DFT results

1L-h-BN in contact with 1T-TaSe2 by r²SCAN+rVV10 with HSE06 band edges → E_c − E_F at the interface 3.80 eV, E_F − E_v at the interface 1.82 eV
VRh3(111) deposited on CuPN2(100) by r²SCAN+rVV10 with HSE06 band edges (remark: this method failed a lab check: a barrier's change between two metals on one substrate) → E_c − E_F at the interface 2.16 eV, E_F − E_v at the interface 1.13 eV
1L-MoSi2N4 in contact with As(0001) by r²SCAN+rVV10 with HSE06 band edges (remark: this method failed a lab check: a barrier's change between two contacts, against spectra) → E_c − E_F at the interface 0.871 eV, E_F − E_v at the interface 1.506 eV
YGa6 contact to SiGe(001) by r²SCAN with HSE06 band edges (remark: this method failed its lab check) → E_c − E_F at the interface 0.35 eV, E_F − E_v at the interface 0.68 eV
PtGe(101) deposited on rhombohedral Al2O3(01-12) by r²SCAN+rVV10 with HSE06 band edges (remark: this method failed a lab check: a barrier's change between two metals on one substrate) → E_c − E_F at the interface 4.24 eV, E_F − E_v at the interface 3.96 eV
Ti2Pd contact to SiGe(001) by r²SCAN with HSE06 band edges (remark: this method failed its lab check) → E_c − E_F at the interface 0.49 eV, E_F − E_v at the interface 0.55 eV
Rh2Sn contact to Si(001) by r²SCAN with HSE06 band edges (remark: this method failed its lab check) → E_c − E_F at the interface 0.64 eV, E_F − E_v at the interface 0.48 eV
TaB2 on 3C-SiC(110) by r²SCAN with HSE06 band edges (remark: this method failed its lab check) → E_c − E_F at the interface 0.73 eV, E_F − E_v at the interface 1.49 eV